Calculated properties

compound  system  functional  remark  result
S_Si substitutional impurity at the NiSi(100)∥Si(111) interface  1.3×10¹⁴ cm⁻²  HSE06 hybrid DFT  the contact is strongly strained; an idealized interface; the same calculation in r2SCAN failed its lab check  energy of the substitutional solute deep inside the Si region, relative to the primary interface site 1.80 eV; energy at the substitutional site in the third Si atomic layer relative to the main interface site 0.71 eV; relative energy when substituting for Si in the first Si atomic layer (main interface site = 0) -0.01 eV; relative energy (Si site in bulk-like NiSi vs. main interface site) 1.09 eV
Se in place of Si at the interface of SiO2 on Si(110), graded model  1.59×10¹⁴ per cm²  r2SCAN meta-GGA  another sort of site lies lower; energies inside the oxide are probably several eV too high; a lone dopant may differ; an idealized interface; this method failed its lab check  energy of the substitutional solute deep inside the Si region, relative to the primary interface site 1.12 eV; energy on the substitutional site in the fifth atomic layer of Si relative to the main interface site 1.16 eV; relative energy when substituting for Si in the first Si atomic layer (main interface site = 0) 0.00 eV; energy difference ΔE (substitutional site in the 2nd Si atomic plane minus main interfacial site) 0.85 eV; interfacial substitutional (Si site) energy offset from the main interface site 0.26 eV; interfacial substitutional (O site) energy offset from the main interface site -1.76 eV
Sb_Ge substitutional impurity at the NiGe(212)∥Ge(001) interface  1.55×10¹⁴ cm⁻²  r2SCAN meta-GGA  the contact is strongly strained; an idealized interface; this method failed its lab check  energy of the substitutional solute deep inside the Ge region, relative to the primary interface site 1.13 eV; E(Ge site, 7th Ge atomic layer) − E(main interface site) 0.93 eV; energy at the substitutional site in the third Ge atomic layer relative to the main interface site 0.41 eV; energy difference ΔE (substitutional site in the 2nd Ge atomic plane minus main interfacial site) 0.19 eV; relative energy when substituting for Ge in the first Ge atomic layer (main interface site = 0) 0.00 eV; energy difference (Ge site in the 3rd atomic plane of NiGe minus main interface site) 0.23 eV
hydrogen interstitial at the Ti<sub>5</sub>Si<sub>3</sub>(0001)/Si<sub>0.5</sub>Ge<sub>0.5</sub>(111) interface  1.88×10¹⁴ cm⁻²  r2SCAN meta-GGA  the contact is strongly strained; an idealized interface; this method failed its lab check  interstitial site energy in the bulk-like region of Si<sub>0.5</sub>Ge<sub>0.5</sub>, referenced to the main interfacial site 1.54 eV; relative energy of the interface interstitial (main interface site as zero) 0.00 eV; interstitial site energy in the bulk-like region of Ti<sub>5</sub>Si<sub>3</sub>, referenced to the main interfacial site -0.69 eV